{"formula": "V2FeBeAs2", "sg": "P-4m2", "xc": "r2SCAN+rVV10", "energy of formation [eV/atom]": -0.30}
{"formula": "triclinic O₁₃Si₂V₅", "sg": "#1", "xc": "r2SCAN+U", "energy of formation [eV/atom]": -2.63}
{"formula": "tetragonal CsF₄Mo", "sg": "#123", "xc": "r2SCAN+U", "energy of formation [eV/atom]": -2.91}
{"formula": "Cs2AgSb", "sg": "Cmcm", "xc": "PBE", "energy of formation [eV/atom]": -0.40}
{"formula": "tetragonal SbTh₂", "sg": "#140", "xc": "r2SCAN", "energy of formation [eV/atom]": -0.68}
{"formula": "cubic CrEuN₃", "sg": "#221", "xc": "PBE", "energy of formation [eV/atom]": -0.39}
{"formula": "orthorhombic C₄La₃Ru", "sg": "#71", "xc": "PBE", "energy of formation [eV/atom]": -0.10}
{"formula": "rhombohedral CdCoO₆Tc₂", "sg": "#146", "xc": "r2SCAN+U", "energy of formation [eV/atom]": -1.55}
{"formula": "orthorhombic InNb₃O₆", "sg": "#71", "xc": "r2SCAN", "energy of formation [eV/atom]": -2.39}
{"formula": "OsBeB3", "sg": "R3m", "xc": "r2SCAN", "energy of formation [eV/atom]": 0.10}
{"formula": "trigonal AsB₄P₃", "sg": "#156", "xc": "r2SCAN", "energy of formation [eV/atom]": -0.37}
{"formula": "PbCu2O2", "sg": "C2/c", "xc": "r2SCAN+rVV10", "energy of formation [eV/atom]": -0.81}
{"formula": "tetragonal B₄Tb", "sg": "#127", "xc": "PBE", "energy of formation [eV/atom]": -0.60}
{"formula": "trigonal As₂MnTi", "sg": "#164", "xc": "r2SCAN", "energy of formation [eV/atom]": -0.78}
{"formula": "orthorhombic AsCuMn", "sg": "#62", "xc": "r2SCAN+rVV10", "energy of formation [eV/atom]": -0.26}
{"formula": "tetragonal CoNa₂S₂", "sg": "#137", "xc": "r2SCAN+rVV10", "energy of formation [eV/atom]": -0.73}
{"formula": "rhombohedral BiCs₃Sb₆", "sg": "#161", "xc": "r2SCAN+rVV10", "energy of formation [eV/atom]": -0.36}
{"formula": "hexagonal Gd₇Pd₃", "sg": "#186", "xc": "PBE", "energy of formation [eV/atom]": -0.54}
{"formula": "orthorhombic AsHK₂", "sg": "#63", "xc": "r2SCAN+rVV10", "energy of formation [eV/atom]": -0.48}
{"formula": "monoclinic INaO₈Pt₂", "sg": "#12", "xc": "r2SCAN", "energy of formation [eV/atom]": -0.53}
{"formula": "monoclinic AcCl₆Cs₃", "sg": "#14", "xc": "PBE", "energy of formation [eV/atom]": -2.25}
{"formula": "V2OCl2", "sg": "I4/mmm", "xc": "r2SCAN", "energy of formation [eV/atom]": -1.71}
{"formula": "tetragonal Br₂F₄Rb₂Se", "sg": "#139", "xc": "r2SCAN+rVV10", "energy of formation [eV/atom]": -1.95}
{"formula": "tetragonal F₃HgRb", "sg": "#123", "xc": "r2SCAN", "energy of formation [eV/atom]": -2.17}